## Cr3F12LiTl2 [No. 5]
r2SCAN+U results
electron density-of-states effective mass: 8.5 m0
effective conduction band density of states (300 K): 6.2e+20 per cm³
energy offset of the next same-spin conduction band: 0.15 eV
hole effective mass: 43 m0
m_dh*: 17 m0
effective valence band density of states (300 K): 1.7e+21 per cm³

## CoCsMo2O8 [No. 12]
r2SCAN+U results
electron density-of-states effective mass: 6.6 m0
effective conduction band density of states (300 K): 4.2e+20 per cm³
splitting between the lowest and second-lowest conduction bands: 0.31 eV
hole effective mass: 4.3 m0
m_dh*: 13 m0
effective valence band density of states (300 K): 1.2e+21 per cm³

## C4H6F4O2 [No. 14]
r2SCAN+rVV10 results
electron density-of-states effective mass: 1.2 m0
effective conduction band density of states (300 K): 3.1e+19 per cm³
splitting between the lowest and second-lowest conduction bands: 0.51 eV
hole effective mass: 7.5 m0
m_dh*: 17 m0
effective valence band density of states (300 K): 1.7e+21 per cm³

## Li3Pu2S6Y [No. 12]
r2SCAN results
electron density-of-states effective mass: 18 m0
effective conduction band density of states (300 K): 1.9e+21 per cm³
energy offset of the next same-spin conduction band: 0.00 eV
m_dh*: 21 m0
effective valence band density of states (300 K): 2.4e+21 per cm³
energy separation to the next valence band of the same spin: 0.00 eV

## K2UPu2Se6 [C2/m]
r2SCAN+rVV10 results
electron density-of-states effective mass: 3.6 m0
effective conduction band density of states (300 K): 1.7e+20 per cm³
energy offset of the next same-spin conduction band: 0.04 eV
energy of the opposite-spin conduction band minimum above the CBM: 1.05 eV
hole effective mass: 1.4 m0
m_dh*: 2.3 m0

## C18H16O6 [No. 2]
r2SCAN+rVV10 results
electron density-of-states effective mass: 5.1 m0
effective conduction band density of states (300 K): 2.9e+20 per cm³
splitting between the lowest and second-lowest conduction bands: 1.69 eV
hole effective mass: 5.1 m0
m_dh*: 7.1 m0
effective valence band density of states (300 K): 4.7e+20 per cm³

## As4Ba3Na4 [No. 71]
r2SCAN+rVV10 results
electron density-of-states effective mass: 1.5 m0
effective conduction band density of states (300 K): 4.5e+19 per cm³
splitting between the lowest and second-lowest conduction bands: 1.15 eV
hole effective mass: 0.55 m0
m_dh*: 0.80 m0
effective valence band density of states (300 K): 1.8e+19 per cm³

## Sr3(BO3)2 (strontium orthoborate) [No. 58]
r2SCAN results
electron density-of-states effective mass: 0.54 m0
effective conduction band density of states (300 K): 9.8e+18 per cm³
splitting between the lowest and second-lowest conduction bands: 0.69 eV
hole effective mass: 3.4 m0
m_dh*: 4.0 m0
effective valence band density of states (300 K): 2e+20 per cm³

## F4In2Mg [No. 15]
r2SCAN results
electron density-of-states effective mass: 2.0 m0
effective conduction band density of states (300 K): 7e+19 per cm³
splitting between the lowest and second-lowest conduction bands: 0.67 eV
hole effective mass: 0.68 m0
m_dh*: 1.1 m0
effective valence band density of states (300 K): 3e+19 per cm³

## RbLiGa2H8 [R-3]
r2SCAN results
electron density-of-states effective mass: 2.1 m0
effective conduction band density of states (300 K): 7.7e+19 per cm³
splitting between the lowest and second-lowest conduction bands: 0.35 eV
hole effective mass: 1.8 m0
m_dh*: 5.7 m0
effective valence band density of states (300 K): 3.4e+20 per cm³

## AgBr6Rb [No. 2]
r2SCAN+rVV10 results
electron density-of-states effective mass: 3.1 m0
effective conduction band density of states (300 K): 1.4e+20 per cm³
splitting between the lowest and second-lowest conduction bands: 1.17 eV
hole effective mass: 1.2 m0
m_dh*: 2.6 m0
effective valence band density of states (300 K): 1e+20 per cm³

## C12H8CoCuN8O4 [No. 15]
r2SCAN+rVV10 results
electron density-of-states effective mass: 6.9 m0
effective conduction band density of states (300 K): 4.6e+20 per cm³
energy offset of the next same-spin conduction band: 0.00 eV
energy of the opposite-spin conduction band minimum above the CBM: 0.96 eV
hole effective mass: 30 m0
m_dh*: 13 m0

## Gd10S19 [No. 86]
r2SCAN results
electron density-of-states effective mass: 0.46 m0
effective conduction band density of states (300 K): 7.8e+18 per cm³
energy offset of the next same-spin conduction band: 0.21 eV
hole effective mass: 1.8 m0
m_dh*: 4.4 m0
effective valence band density of states (300 K): 2.3e+20 per cm³

## CaAlF5 [Immm]
r2SCAN results
electron density-of-states effective mass: 0.61 m0
effective conduction band density of states (300 K): 1.2e+19 per cm³
splitting between the lowest and second-lowest conduction bands: 1.47 eV
hole effective mass: 8.4 m0
m_dh*: 15 m0
effective valence band density of states (300 K): 1.4e+21 per cm³

## LiCaP [Pnma]
r2SCAN results
electron density-of-states effective mass: 1.0 m0
effective conduction band density of states (300 K): 2.7e+19 per cm³
splitting between the lowest and second-lowest conduction bands: 0.00 eV
hole effective mass: 0.52 m0
m_dh*: 0.59 m0
effective valence band density of states (300 K): 1.1e+19 per cm³

## BaMnF4 (barium manganese fluoride) [No. 36]
r2SCAN+U results
electron density-of-states effective mass: 0.56 m0
effective conduction band density of states (300 K): 1.1e+19 per cm³
energy offset of the next same-spin conduction band: 1.30 eV
m_dh*: 24 m0
effective valence band density of states (300 K): 2.9e+21 per cm³
energy separation to the next valence band of the same spin: 0.00 eV